Calculated properties

r2SCAN gives rhombohedral Nb$_{3}$V$_{3}$Rh$_{2}$ (No. 155) an orbital-resolved DOS at E$_{F}$ for Nb 4d (eV⁻¹ per Nb atom) of 0.41, an orbital-resolved DOS at E$_{F}$ for V 3d (eV⁻¹ per V atom) of 0.78 and an orbital-resolved DOS at E$_{F}$ for Rh 4d (eV⁻¹ per Rh atom) of 0.33. r2SCAN gives orthorhombic Sc$_{6}$Pd$_{5}$Cu (No. 71) an orbital-resolved DOS at E$_{F}$ for Sc 3d (eV⁻¹ per Sc atom) of 0.74, an orbital-resolved DOS at E$_{F}$ for Pd 4d (eV⁻¹ per Pd atom) of 0.20 and an orbital-resolved DOS at E$_{F}$ for Cu 3d (eV⁻¹ per Cu atom) of 0.13. r2SCAN gives Sr3ReO6 (P21/c) an orbital-resolved DOS at E$_{F}$ for Sr 4d (eV⁻¹ per Sr atom) of 0.020, an orbital-resolved DOS at E$_{F}$ for Re 5d (eV⁻¹ per Re atom) of 0.49 and an orbital-resolved DOS at E$_{F}$ for O 2p (eV⁻¹ per O atom) of 0.053. r²SCAN+U gives tetragonal Sr$_{10}$FeRu$_{4}$O$_{20}$ (No. 87) an orbital-resolved DOS at E$_{F}$ for Sr 4d (eV⁻¹ per Sr atom) of 0.011, an orbital-resolved DOS at E$_{F}$ for Fe 3d (eV⁻¹ per Fe atom) of 0.067, an orbital-resolved DOS at E$_{F}$ for Ru 4d (eV⁻¹ per Ru atom) of 0.52 and an orbital-resolved DOS at E$_{F}$ for O 2p (eV⁻¹ per O atom) of 0.055. r2SCAN gives cubic TiV$_{3}$N$_{4}$ (No. 221) an orbital-resolved DOS at E$_{F}$ for Ti 3d (eV⁻¹ per Ti atom) of 0.15, an orbital-resolved DOS at E$_{F}$ for V 3d (eV⁻¹ per V atom) of 1.05 and an orbital-resolved DOS at E$_{F}$ for N 2p (eV⁻¹ per N atom) of 0.14. r2SCAN gives orthorhombic ZrCu$_{2}$Zn$_{10}$ (No. 69) an orbital-resolved DOS at E$_{F}$ for Zr 4d (eV⁻¹ per Zr atom) of 0.98, an orbital-resolved DOS at E$_{F}$ for Cu 3d (eV⁻¹ per Cu atom) of 0.078 and an orbital-resolved DOS at E$_{F}$ for Zn 3d (eV⁻¹ per Zn atom) of 0.007. r2SCAN predicts that hexagonal Ca$_{2}$AuZn$_{2}$As$_{3}$ (No. 194) has an orbital-resolved DOS at E$_{F}$ for Ca 3d (eV⁻¹ per Ca atom) of 0.018, an orbital-resolved DOS at E$_{F}$ for Au 5d (eV⁻¹ per Au atom) of 0.019, an orbital-resolved DOS at E$_{F}$ for Zn 3d (eV⁻¹ per Zn atom) of 0.00, an orbital-resolved DOS at E$_{F}$ for As 4s (eV⁻¹ per As atom) of 0.006 and an orbital-resolved DOS at E$_{F}$ for As 4p (eV⁻¹ per As atom) of 0.024. r²SCAN+rVV10 predicts that AgBiGeTe3 (P21/m) has an orbital-resolved DOS at E$_{F}$ for Te 5p (eV⁻¹ per Te atom) of 0.065. r2SCAN predicts that Ag6MnGeS8 (F-43m) has an orbital-resolved DOS at E$_{F}$ for Ag 4d (eV⁻¹ per Ag atom) of 0.27, an orbital-resolved DOS at E$_{F}$ for Mn 3d (eV⁻¹ per Mn atom) of 0.90, an orbital-resolved DOS at E$_{F}$ for Ge 4s (eV⁻¹ per Ge atom) of 0.003, an orbital-resolved DOS at E$_{F}$ for Ge 4p (eV⁻¹ per Ge atom) of 0.019 and an orbital-resolved DOS at E$_{F}$ for S 3p (eV⁻¹ per S atom) of 0.59. r2SCAN predicts that monoclinic ScPd$_{6}$Zn$_{3}$ (No. 11) has an orbital-resolved DOS at E$_{F}$ for Sc 3d (eV⁻¹ per Sc atom) of 0.38, an orbital-resolved DOS at E$_{F}$ for Pd 4d (eV⁻¹ per Pd atom) of 0.13 and an orbital-resolved DOS at E$_{F}$ for Zn 3d (eV⁻¹ per Zn atom) of 0.007. r2SCAN predicts that cubic NiCo$_{3}$Se$_{4}$ (No. 215) has an orbital-resolved DOS at E$_{F}$ for Ni 3d (eV⁻¹ per Ni atom) of 0.50, an orbital-resolved DOS at E$_{F}$ for Co 3d (eV⁻¹ per Co atom) of 0.45 and an orbital-resolved DOS at E$_{F}$ for Se 4p (eV⁻¹ per Se atom) of 0.17. r2SCAN gives tetragonal SrNiAuGa$_{2}$ (No. 129) an orbital-resolved DOS at E$_{F}$ for Sr 4d (eV⁻¹ per Sr atom) of 0.35, an orbital-resolved DOS at E$_{F}$ for Ni 3d (eV⁻¹ per Ni atom) of 0.59, an orbital-resolved DOS at E$_{F}$ for Au 5d (eV⁻¹ per Au atom) of 0.11, an orbital-resolved DOS at E$_{F}$ for Ga 4s (eV⁻¹ per Ga atom) of 0.052 and an orbital-resolved DOS at E$_{F}$ for Ga 4p (eV⁻¹ per Ga atom) of 0.48.